Calculated properties

## NbV in Pm-3m, No. 221
r2SCAN results
remark: doubtful: it includes the strain energy of another functional's geometry
ΔH_mix from the Im-3m end members V and Nb: 58.76 meV per atom